First-principles data

Crystal, Theory, Result
"substitutional Ga on Si site 1 (2 Ge and 2 Si neighbors) in layer 1 of the a-Ti₀.₃₃(Si,Ge)0.67/Si₀.₅Ge₀.₅ interface (sample 2)", "r2SCAN (our DFT code, unrelaxed)", energy change on segregation from the bulk -0.216 eV; ΦBn shift 0.222 eV
"Sn substituting for Si in plane 3 (site 3, 4 Si neighbors) at the a-Co₀.₅₀Si₀.₅₀/Si interface, sample 2", "PET-MAD (a learned potential, unrelaxed)", energy change on segregation from the bulk -0.135 eV
"Al in place of Ge in the film of an a-Ti₀.₅₀(Si,Ge)0.50-on-Si₀.₅Ge₀.₅ contact (site 17 of wide sample 3, coordination 5 Ti + 1 Ge + 3 Si)", HSE06 + SOC, energy change on segregation from the bulk -0.65 eV; ΦBn shift 0.00817 eV
"substitutional As on Si site 2 (2 Ge and 2 Si neighbors) in layer 4 of the a-Ti₀.₆₂(Si,Ge)0.38/Si₀.₅Ge₀.₅ interface (sample 1)", "PET-MAD (a learned potential, unrelaxed)", energy change on segregation from the bulk -0.0412 eV
tin incorporated in the film on the silicon site surrounded by 7 titanium and 3 silicon atoms (site 7) in sample 2 of silicon contacted with amorphous Ti₀.₆₂Si₀.₃₈, "PET-MAD (a learned potential, unrelaxed)", energy change on segregation from the bulk 1.33 eV
"Sb for Si in the film (site 9, with 6 Mo and 2 Si as neighbours) at a contact of amorphous Mo0.33Si0.67 on Si, sample 2", HSE06 + SOC, energy change on segregation from the bulk 0.154 eV; ΦBn shift 0.074 eV
"substitutional Sb on Si site 2 (2 Ge and 2 Si neighbors) in layer 1 of the a-Ti₀.₅₀(Si,Ge)0.50/Si₀.₅Ge₀.₅ interface (sample 11)", "r2SCAN (VASP, relaxed)", energy change on segregation from the bulk -1.04 eV; ΦBn shift -0.485 eV; V_doped − V_undoped 10.2 Å3
antimony incorporated in the film on the silicon site surrounded by 2 titanium and 2 silicon atoms (site 1) in sample 12 of silicon contacted with amorphous Ti₀.₅₀Si₀.₅₀, "PET-MAD (a learned potential, unrelaxed)", energy change on segregation from the bulk -1.01 eV
"B for Si in plane 5 (site 1, with 4 Si as neighbours) at a contact of amorphous Ti0.50Si0.50 on Si, sample 14", "r2SCAN (VASP, relaxed)", energy change on segregation from the bulk -0.699 eV; ΦBn shift 0.855 eV; V_doped − V_undoped -12.1 Å3
"substitutional B on Si site 1 (2 Ge and 2 Si neighbors) in layer 1 of the a-Ti₀.₅₀(Si,Ge)0.50/Si₀.₅Ge₀.₅ interface (sample 13)", "r2SCAN (VASP, relaxed)", energy change on segregation from the bulk -0.429 eV; ΦBn shift 0.0505 eV; V_doped − V_undoped -11.2 Å3
"selenium impurity in a cavity of the amorphous Ti₀.₅₀Si₀.₅₀ overlayer at its contact with the silicon substrate (site 1, neighbouring 2 Ti and 4 Si, sample 11)", "r2SCAN (VASP, relaxed)", energy change on segregation from the bulk -1.72 eV; ΦBn shift -0.0404 eV; V_doped − V_undoped 14.2 Å3
"As for Si in plane 3 (site 1, with 4 Si as neighbours) at a contact of amorphous Co0.50Si0.50 on Si, sample 2", HSE06 + SOC, energy change on segregation from the bulk -0.962 eV; ΦBn shift -0.750 eV